Computed values

An O atom (bonded to 1 In, 1 Ga and 2 Zn; to 1 Ga and 3 Zn without the defect; 2.18 Å from the defect) at an O vacancy (charge +2; the missing O was bonded to 2 In, 1 Ga and 1 Zn; nearest metals In at 2.3 Å, In at 2.3 Å, Zn at 2.5 Å, Ga at 2.9 Å and Ga at 3.2 Å) in amorphous InGaZnO4 was studied in LAK on r²SCAN geometries (remark: such values missed their lab check; a learned potential made the glass), where its ¹⁷O QCC (C_Q) equals 2.47 MHz.